Computed values

Within r²SCAN, trigonal Rb3Li2RhF9 (P-3m1, no. 164) is found to have a Rh magnetic moment of 0.58 μB.

Within r²SCAN, hexagonal HoNiAl (P-62m, no. 189) is found to have a per-atom electron population of the occupied Ho(5d) states of 2.3, a DOS-weighted average of E − E_F over occupied Ho 5d states of -2.30 eV, a per-atom electron population of the occupied Ni(3d) states of 8.9, a DOS-weighted average of E − E_F over occupied Ni 3d states of -1.97 eV, a per-atom electron population of the occupied Al(3p) states of 2.3 and a DOS-weighted average of E − E_F over occupied Al 3p states of -2.70 eV.

Within r²SCAN, monoclinic RbMgCl3·6H2O (C2/c, no. 15) is found to have a VB1–VB2 splitting of 0.00 eV.

Within r2SCAN+rVV10, rhombohedral Ba2Pd2Al (R-3m, no. 166) is found to have a first-neighbor distance r(Pd–Al) of 2.60 angstrom and a first-neighbor distance r(Ba–Pd) of 3.28 angstrom.

monoclinic Bi4V2O11 (Cm, no. 8) was studied in r2SCAN+SOC, where its r2SCAN-calculated gap including spin-orbit effects equals 2.65 eV.

orthorhombic Sr3Ag2Ge3 (Cmcm, no. 63) was studied in r²SCAN, where its plasma energy ħω_p equals 2.71 eV, its Fermi velocity v_F (rms) equals 4.08 ×10⁵ m/s, its resistivity–mean free path product (ρλ) equals 29.3 ×10⁻¹⁶ Ω m², its lowest plasma frequency ω_p equals 1.57 eV, its ω_p,max equals 3.58 eV and its product of bulk resistivity and mean free path (ρ_0λ) along the optimal axis equals 19.0 ×10⁻¹⁶ Ω m².

hexagonal HfTiPd4Al2 (P-6m2, no. 187) was studied in r²SCAN, where its CIE L* equals 76, its a* equals 4, its CIE b* equals 5 and its metric chroma C*_ab equals 6.

Within r²SCAN, trigonal K2Cr2HAsO10 (P3221, no. 154) is found to have an average atomic basin volume of potassium from Bader analysis of 19.3 Å³, an average atomic basin volume of chromium from Bader analysis of 7.5 Å³, an average atomic basin volume of hydrogen from Bader analysis of 1.1 Å³, an average atomic basin volume of arsenic from Bader analysis of 7.9 Å³ and an average atomic basin volume of oxygen from Bader analysis of 18.0 Å³.